DFT results

r²SCAN gives monoclinic Zn$_{2}$Al$_{2}$S$_{5}$ (P2$_{1}$) a maximum longitudinal piezoelectric modulus e of 0.25 C m⁻², an effective d$_{33}$ along the optimum direction of 2.8 pC/N, a largest shear piezoelectric strain coefficient of 5.3 pC/N, an absolute value of the hydrostatic piezoelectric modulus d$_{h}$ of 0.1 pC/N, a maximum longitudinal piezoelectric voltage coefficient g$_{33}$* of 40.3 mV m/N and a highest thickness coupling coefficient k_t² of 0.9 %.
HSE gives electrons in CsPrS2 (R-3m) a peak τ-scaled power factor σS²/τ at 300 K of 11 ×10¹⁰ W/(m K² s), a peak τ-scaled power factor σS²/τ at 600 K of 31 ×10¹⁰ W/(m K² s) and a peak τ-scaled power factor σS²/τ at 900 K of 54 ×10¹⁰ W/(m K² s).
r²SCAN gives orthorhombic aluminum thiophosphate (I222) (remark: signs depend on the cell's orientation) a frequency-doubling coefficient d$_{14}$ of 4.69 pm/V.
r²SCAN+rVV10 predicts that monoclinic CaCuVTe$_{3}$ (P2$_{1}$/m) (T = 300 K) has a phonon thermal conductivity along the a axis of 0.86 W/m-K, a lattice contribution to the b-axis thermal conductivity of 1.7 W/m-K and a c-axis lattice thermal conductivity of 0.83 W/m-K.